* Sn₃InN (Pm-3m, no. 221): MACE-MPA-0 (machine-learned potential) E_form 0.50 eV/atom
* Sr₄PBiO (I4mm, no. 107): r2SCAN meta-GGA ρ 4.890 g cm⁻³, mean nearest-neighbour distance 2.757 Å, length of lattice vector a 4.885 Å, unit-cell edge length c 17.26 Å, average distance from the P site to its 9 nearest neighbors 3.339 Å
* SrMn2As2 (I4/mmm), at 0.5 GPa: SevenNet-l3i5 (machine-learned potential) (remark: without LO-TO splitting) highest phonon wavenumber at q = 0 (without LO–TO splitting) 221 cm⁻¹
* BaCuSb (P-6m2, no. 187): DFT-LDA Hill-averaged shear modulus GH 32.78 GPa, Young's modulus (Voigt–Reuss–Hill average) 82.26 GPa, C11 112.9 GPa, C12 44.99 GPa, C13 27.89 GPa, C33 84.82 GPa
* Cs2HgSnSe4 (I-4): DFT-LDA atomic volume 33.4 Å^3/atom
* HfSi₅Mo₂Ru₄ (I4/mmm, no. 139): r2SCAN meta-GGA calculated E_gap 0.00 eV
* CaCdLaAg (P4mm, no. 99): BEEF-vdW atomic volume 29.0 Å^3/atom
* MgHg2ZnSe4 (R3m): HISS atomic volume 26.6 Å^3/atom
* NaNdSe2 (R-3m): GAM max. atomic spin moment ms 3.385 μ_B
* IrIn₂ (Fm-3m, no. 225): r2SCAN meta-GGA density of states N(E) averaged over approximately EF ± 0.2 eV 0.471 states/eV per atom, ⟨vF⟩ 8.639 10⁵ m/s, Hill-averaged shear modulus GH 35.44 GPa, Young's modulus (Voigt–Reuss–Hill average) 96.85 GPa, C11 166.0 GPa, C12 98.00 GPa
* Fe₂Pd₃Zn (P4/mmm, no. 123): HSE06 hybrid DFT density of states N(E) averaged over approximately EF ± 0.2 eV 0.260 states/eV per atom, spin polarization near EF -27.91 %, max. atomic spin moment ms 3.551 μ_B
* Mg2Cd2SeS3 (P1): r2SCAN meta-GGA calculated E_gap 2.21 eV
* TiTa2AlC2 (P63/mmc), on the lattice of TiMo2AlC2: WC density of states N(E) averaged over approximately EF ± 0.4 eV 0.258 states/eV per atom
* Ba4PBiO (I4mm): optB86b-vdW (remark: doubtful: it includes the strain energy of another functional's geometry) E_form -1.59 eV/atom
* SrNiSn2Ge (I4mm): r2SCAN meta-GGA length of lattice vector a 4.621 Å, unit-cell edge length c 10.58 Å, ρ 6.708 g cm⁻³, mean nearest-neighbour distance 2.623 Å
* LiRhS₂ (P-3m1, no. 164): DFT (PBEsol) E_form -0.89 eV/atom
* CsGeSbI₆ (P312, no. 149), at 3 GPa: HSE06 hybrid DFT calculated Eg (direct) 2.732 eV
* Ta₅Mo₂ (I4/mmm, no. 139): LAK density of states N(E) averaged over approximately EF ± 0.2 eV 0.963 states/eV per atom
* Pt4Cu (I4/mmm): HSE06 hybrid DFT atomic volume 14.5 Å^3/atom
* NiPtAg₂O₄ (P2/m, no. 10), +3% uniaxial strain along [010]: PET-OMat-S (machine-learned potential) (remark: without LO-TO splitting) highest phonon wavenumber at q = 0 (without LO–TO splitting) 612 cm⁻¹
* TiWInC (P63mc): DFT (PBEsol) E_form -0.41 eV/atom
* LuZnNO (P4/mmm, no. 123): DFT (PBEsol) minimum optical phonon frequency ω_min at the Γ point (imaginary modes negative) -124.6 cm⁻¹
* NiCu₂ (P-3m1, no. 164): RPA@r²SCAN E_form 0.01 eV/atom
* Br₃F (Cmc2₁, no. 36), at 6 GPa: r²SCAN+D3(BJ) (remark: without LO-TO splitting) highest phonon wavenumber at q = 0 (without LO–TO splitting) 378 cm⁻¹
* CsCuC₂ (P4/mmm, no. 123): HSE06 hybrid DFT calculated Eg (direct) 2.976 eV
* Ga2Al3P5 (Imm2): DFT-LDA atomic volume 20.1 Å^3/atom
* PtNi₃ (R-3m, no. 166): MEAM (force field) (remark: without LO-TO splitting) highest phonon wavenumber at q = 0 (without LO–TO splitting) 283 cm⁻¹
* LuScB2O6 (R-3): DFT (PBEsol) B0 164 GPa
* Sr₂Y (I4/mmm, no. 139), on the lattice of Sr2Ca: OFR2 (remark: doubtful) density of states N(E) averaged over approximately EF ± 0.2 eV 2.211 states/eV per atom
* MgPb₂S₃ (Immm, no. 71): r2SCAN meta-GGA electron effective mass m* 0.27 m_0
* TaSi₇C₂Ge₆ (Imm2, no. 44): TPSS (remark: doubtful: it includes the strain energy of another functional's geometry) E_form 0.49 eV/atom
* TiWCAs (P6₃mc, no. 186): HSE06 hybrid DFT minimum optical phonon frequency ω_min at the Γ point (imaginary modes negative) 88.40 cm⁻¹